Computed values

Calculations on an ordered monolayer of the phosphonic acid C6H7O3P (R-PO(OH)2 → RPO3H* + ½ H2, R = phenyl) on pristine (111) facet of Ag (surface density 3.97 molecules per nm², 2 in each cell) with rev-vdW-DF2 yield an average number of bonds to the surface of 2.5 per molecule and an average O(molecule)–Ag(surface) bond distance of 2.32 Å.
With rev-vdW-DF2, we obtain for an ordered monolayer of the amine C6H7N (R-NH2 → RNH2*, R = phenyl) on unfunctionalized ZrN(100) (surface density 3.82 molecules per nm², 2 in each cell) an average number of bonds to the surface of 1.5 per molecule, an average N(molecule)–Zr(surface) bond distance of 2.48 Å and a length of the bond between the molecule's carbon atom and the surface zirconium atom of 3.04 Å.
Calculations on an ordered monolayer of the thiol C7H8S (R-SH → RS* + ½ H2, R = benzyl) on pristine (111) facet of Ir (surface density 4.49 molecules per nm², 2 in each cell) with rev-vdW-DF2 yield an average number of bonds to the surface of 3 per molecule and an average S(molecule)–Ir(surface) bond distance of 2.54 Å.
Calculations on an ordered monolayer of the thiol C6H6S (R-SH → RS* + ½ H2, R = phenyl) on pristine (110) facet of Ta (surface density 3.72 molecules per nm², 2 in each cell) with rev-vdW-DF2 (remark: a ring has leant over, and binds through its carbons; a packing with broken molecules is lower, so the layer may not last) yield an average number of bonds to the surface of 9 per molecule.
With rev-vdW-DF2, we obtain for an ordered monolayer of the amine C6H7N (R-NH2 → RNH2*, R = phenyl) on pristine (0001) facet of Re (surface density 3.81 molecules per nm², 2 in each cell) (remark: not every molecule is bonded to the surface; a ring has leant over, and binds through its carbons) an average number of bonds to the surface of 4.5 per molecule, an average C(molecule)–Re(surface) bond distance of 2.46 Å and a length of the bond between the molecule's nitrogen atom and the surface rhenium atom of 2.28 Å.
With rev-vdW-DF2, we obtain for an ordered monolayer of the phosphonic acid C6H7O3P (R-PO(OH)2 → RPO3* + H2, R = phenyl) on unfunctionalized NiAl(110) (surface density 4.33 molecules per nm², 2 in each cell) an average number of bonds to the surface of 4 per molecule, an average O(molecule)–Al(surface) bond distance of 1.91 Å and an average O(molecule)–Ni(surface) bond distance of 2.12 Å.
With rev-vdW-DF2, we obtain for an ordered monolayer of the carboxylic acid C13H10O2 (R-COOH → RCOO* + H*, R = biphenyl-4-yl, H* on a surface anion) on clean wurtzite ZnO(10-10) slab (surface density 2.98 molecules per nm², 1 in each cell) an average number of bonds to the surface of 2 per molecule and an average O(molecule)–Zn(surface) bond distance of 2.01 Å.
Calculations on an ordered monolayer of the phosphonic acid C6H7O3P (R-PO(OH)2 → RPO3* + H2, R = phenyl) on pristine (111) facet of Pt (surface density 5 molecules per nm², 2 in each cell) with rev-vdW-DF2 yield an average number of bonds to the surface of 3 per molecule and an average O(molecule)–Pt(surface) bond distance of 2.07 Å.